{"compound": "Pb3ZrTi2O9", "space_group": "Pm", "system": "-0.8% uniaxial strain along [001]", "method": "DFT (PBEsol)", "longest center-to-vertex distance in the Ti coordination polyhedron [Å]": 2.237, "mean lateral strain ε_lat [%]": 0.257}